| Compound | System | Method | Remark | Result |
|---|---|---|---|---|
| amorphous Ta2O5 with 4.7 OH per nm² | reaction O-Ta(NtBu)(NEt2)2* + H2O → O-Ta(NtBu)(NEt2)(OH)* + HNEt2 (co-reactant's ligand exchange; following O-H* + Ta(NtBu)(NEt2)3 → O-Ta(NtBu)(NEt2)2* + HNEt2; the grafted Ta is bonded to one O of the surface), 1.27 nm² cell | r²SCAN+rVV10 | one patch of a glass that a learned potential made; the starting surface has a lower form | length of the newly formed Ta-O bond in the product 1.91 Å |
| clean (101) facet of anatase TiO2 | reaction Ta(NMe2)5 → Ta(NMe2)4* + NMe2* (dissociative adsorption), slab model with a 1.16 nm² lateral cell | r²SCAN+rVV10 | - | length of the newly formed Ta-O bond in the product 2.06 Å; length of the newly formed N-Ti bond in the product 1.91 Å |